We ran r2SCAN+rVV10 on Ba1 Bi1 Ga1 (P63mc) and found that its band centre from the Fermi level (filled shells, Bi 6s) is -11.40 eV, its electrons per atom (filled shells, Bi 6p) is 3.8 and its band centre from the Fermi level (filled shells, Bi 6p) is -2.94 eV. When P2 Pt1 Se3 Y6 (C2/m) is calculated with DFT-r2SCAN, the band centre from the Fermi level (filled shells, Se 4p) is -4.53 eV. When As1 Hf1 P1 Zr1 (P63mc) is calculated with DFT-r2SCAN, the band centre from the Fermi level (filled shells, As 4p) is -3.46 eV, the electrons per atom (filled shells, P 3p) is 3.7 and the band centre from the Fermi level (filled shells, P 3p) is -4.41 eV. When Cr1 Mn1 P2 Yb1 (I-4m2) is calculated with DFT-r2SCAN, the band centre from the Fermi level (filled shells, Mn 3d) is -3.15 eV, the electrons per atom (filled shells, P 3p) is 3.8 and the band centre from the Fermi level (filled shells, P 3p) is -4.18 eV. When As1 La6 Si2 Te3 (C2/m) is calculated with r2SCAN+rVV10, the band centre from the Fermi level (filled shells, Te 5p) is -3.38 eV. We ran r2SCAN+rVV10 on Ag2 Cl8 Cs1 Zr1 (P-1) and found that its band centre from the Fermi level (filled shells, Cl 3p) is -2.35 eV. When Ge2 Rh1 Se2 Te2 (C2/m) is calculated with r2SCAN+rVV10, the band centre from the Fermi level (filled shells, Te 5s) is -11.23 eV, the electrons per atom (filled shells, Te 5p) is 4.0, the band centre from the Fermi level (filled shells, Te 5p) is -2.94 eV, the electrons per atom (filled shells, Se 4p) is 4.3 and the band centre from the Fermi level (filled shells, Se 4p) is -2.71 eV. When Fe5 Lu1 P3 (Pnma) is calculated with DFT-r2SCAN, the band centre from the Fermi level (filled shells, P 3p) is -5.28 eV. We ran r2SCAN+rVV10 on Bi3 In8 (C2/m) and found that its band centre from the Fermi level (filled shells, Bi 6p) is -2.91 eV. We ran r2SCAN+rVV10 on La6AuAs5 (C2/m) and found that its band centre from the Fermi level (filled shells, As 4s) is -10.20 eV, its electrons per atom (filled shells, As 4p) is 3.8 and its band centre from the Fermi level (filled shells, As 4p) is -2.22 eV. We ran r2SCAN+rVV10 on Ge1 Rb1 Sn1 Te3 (Cmcm) and found that its band centre from the Fermi level (filled shells, Ge 4s) is -8.75 eV, its electrons per atom (filled shells, Ge 4p) is 2.4, its electrons per atom (filled shells, Te 5s) is 1.8, its band centre from the Fermi level (filled shells, Te 5s) is -11.28 eV, its electrons per atom (filled shells, Te 5p) is 4.4 and its band centre from the Fermi level (filled shells, Te 5p) is -2.70 eV. When LiEuAs (Pnma) is calculated with DFT-r2SCAN, the band centre from the Fermi level (filled shells, As 4p) is -2.70 eV.